crystal	symmetry	case	method	median mean free path of heat-carrying phonons [nm]	κ-weighted median phonon speed [km s⁻¹]	thermal-conductivity-weighted median phonon lifetime [ps]
PtIn₂	Fm3̄m	temp. 300 K	DFT-r2SCAN	31	1.6	15
GdCuO₂	P6₃/mmc	temp. 300 K	DFT-r2SCAN	140	2.8	44
α-PrB₃O₆	-	temp. 600 K	DFT-r2SCAN	3.5	3.6	1.5
Ba₃Sb₂O	Pbam	temp. 300 K	r²SCAN+rVV10	17	1.7	8.9
SrYCuTe₂Se	Cmcm	temp. 300 K	r²SCAN+rVV10	22	1.9	10
BaLa4Cu4FeO13	P4/m	at 300 K	r²SCAN+U	13	2.8	5.3
Ga₅As₃Se₃	Pmm2	temp. 600 K	r²SCAN+rVV10	39	2.1	20
CuInGeSe₄	I4̄	temp. 300 K	r²SCAN+rVV10	82	1.8	37
Ba₃LaS₄	P2/c	temp. 600 K	r²SCAN+rVV10	40	2.1	17
Cs₃Fe₂F₉	P6₃/mmc	temp. 300 K	r²SCAN+U	6.1	1.6	4.0
TlTmSe₂	R3̄m	temp. 300 K	r²SCAN+rVV10	10	1.5	7.3
B-type AlP₃O₉	-	temp. 600 K	DFT-r2SCAN	3.9	2.9	1.7
LiTa₃O₈	P2₁/c	temp. 600 K	DFT-r2SCAN	14	2.5	4.7
SmAsO₄	I4₁/amd	temp. 300 K	DFT-r2SCAN	47	3.1	14
τ-MnAl	P4/mmm	temp. 300 K	DFT-r2SCAN	22	3.3	6.9
hydrophilite (CaCl₂)	-	temp. 300 K	r²SCAN+rVV10	5.9	2.2	2.9
CsAgPSe₃	P2₁/c	temp. 300 K	r²SCAN+rVV10	6.9	1.1	5.5
Fe2O3	Pna21	at 300 K	r²SCAN+U	27	3.2	8.6
InSnMoO6	P42nm	at 300 K	r²SCAN+U	60	3.6	14
BaLa₂Ta₂N₆	I4/mmm	temp. 600 K	DFT-r2SCAN	4.1	2.8	2.3
Sr₂ZnAs₂	Ibam	temp. 300 K	r²SCAN+rVV10	20	2.1	8.2
Zn₂NiSeO₆	C2/c	temp. 300 K	r²SCAN+U	120	3.4	26
Li₂Ni₃AsO₈	R3̄	temp. 600 K	r²SCAN+U	29	4.1	6.8
Ba₂GeN₂	Cmce	temp. 300 K	DFT-r2SCAN	10	1.8	5.5